Compound, Symmetry, Case, Functional, Remark, "Initial-state Se 3d core-level shift (CLS) in binding energy vs. pristine bulk, mean over 6 atoms 2.5 Å from the defect centre [eV]", "Initial-state W 4f core-level shift (CLS) in binding energy vs. pristine bulk, mean over 6 atoms 3.3 Å from the defect centre [eV]", "Initial-state Se 3d core-level shift (CLS) in binding energy vs. pristine bulk, mean over 3 atoms 4.1 Å from the defect centre [eV]"
2H-Se2W, P63/mmc, "Mo-for-W substitution (Mo_W), 2H structure, lattice parameters fixed at measured values, net charge 0", DFT (r2SCAN), "such values missed their lab check, which had only other elements", -0.01, 0.01, 0.00